First-principles data

1. Si2ON2 (Cmc21), Sr on Si's site: r2SCAN meta-GGA (remark: this charge state isn't settled) Bader charge of the Sr atom (defect charge +2) 1.58 e, Bader charge of the Sr atom (defect charge -2) 1.54 e